Calculated properties

compound  space group  system  method  surface energy [J/m2]
SrAl2S4  Cccm  (023) surface, ending in AlS over S  r²SCAN  0.61
(010)-oriented PuCoAl surface  Amm2  Pu-terminated, with Co beneath  r²SCAN  1.41
(110)-oriented TiNiCuIn surface  F-43m  TiNiCuIn-terminated, with TiNiCuIn beneath  r²SCAN  1.68
Ti5Te4  I4/m  (310) surface, ending in Te over Ti, Te and Ti  r²SCAN  0.41